DFT results

We ran r2SCAN+U on VO2 (P-1) (at 600 K) and found that its 50% thermal conductivity accumulation frequency at 100 nm grain size is 96 cm⁻¹ and its 90% thermal conductivity accumulation frequency at 100 nm grain size is 474 cm⁻¹. When Tl2MnGeTe4 (I-42m) (at 300 K) is calculated with r2SCAN+rVV10, the 50% thermal conductivity accumulation frequency at 100 nm grain size is 33 cm⁻¹ and the 90% thermal conductivity accumulation frequency at 100 nm grain size is 90 cm⁻¹. We ran DFT (r2SCAN) on trigonal LaPtAlO6 (P312, no. 149) (at 300 K) and found that its 50% thermal conductivity accumulation frequency at 100 nm grain size is 67 cm⁻¹ and its 90% thermal conductivity accumulation frequency at 100 nm grain size is 201 cm⁻¹. We ran DFT (r2SCAN) on tetragonal Sm4Si2O7S3 (I41/amd, no. 141) (at 600 K) and found that its 50% thermal conductivity accumulation frequency at 100 nm grain size is 55 cm⁻¹ and its 90% thermal conductivity accumulation frequency at 100 nm grain size is 272 cm⁻¹. We ran DFT (r2SCAN) on B11 TiAu (P4/nmm, no. 129) (at 600 K) and found that its 50% thermal conductivity accumulation frequency at 100 nm grain size is 62 cm⁻¹ and its 90% thermal conductivity accumulation frequency at 100 nm grain size is 219 cm⁻¹. We ran DFT (r2SCAN) on orthorhombic MgZnPtO4 (Imma, no. 74) (at 600 K) and found that its 50% thermal conductivity accumulation frequency at 100 nm grain size is 88 cm⁻¹ and its 90% thermal conductivity accumulation frequency at 100 nm grain size is 255 cm⁻¹. When tetragonal RbLiZn2O3 (P42/mnm, no. 136) (at 300 K) is calculated with DFT (r2SCAN), the 50% thermal conductivity accumulation frequency at 100 nm grain size is 70 cm⁻¹ and the 90% thermal conductivity accumulation frequency at 100 nm grain size is 164 cm⁻¹. When CaZn2N2 (P-3m1) (at 600 K) is calculated with DFT (r2SCAN), the 50% thermal conductivity accumulation frequency at 100 nm grain size is 108 cm⁻¹ and the 90% thermal conductivity accumulation frequency at 100 nm grain size is 259 cm⁻¹. We ran r2SCAN+rVV10 on K2PdSe2 (Immm) (at 300 K) and found that its 50% thermal conductivity accumulation frequency at 100 nm grain size is 59 cm⁻¹ and its 90% thermal conductivity accumulation frequency at 100 nm grain size is 119 cm⁻¹. We ran DFT (r2SCAN) on monoclinic IrO2F (Cc, no. 9) (at 300 K) and found that its 50% thermal conductivity accumulation frequency at 100 nm grain size is 87 cm⁻¹ and its 90% thermal conductivity accumulation frequency at 100 nm grain size is 175 cm⁻¹. We ran r2SCAN+rVV10 on antiperovskite Sr3BiN (at 300 K) and found that its 50% thermal conductivity accumulation frequency at 100 nm grain size is 75 cm⁻¹ and its 90% thermal conductivity accumulation frequency at 100 nm grain size is 293 cm⁻¹. When Eu7Cl2F12 (P-6) (at 300 K) is calculated with DFT (r2SCAN), the 50% thermal conductivity accumulation frequency at 100 nm grain size is 40 cm⁻¹ and the 90% thermal conductivity accumulation frequency at 100 nm grain size is 111 cm⁻¹.